Computed values

Calculations on tetragonal CaGa2Se4 in I422 with r2SCAN+rVV10 yield a me* of 0.33 m_e. With r2SCAN, we obtain for monoclinic In(SeO4)F in C2/m a me* of 0.48 m_e.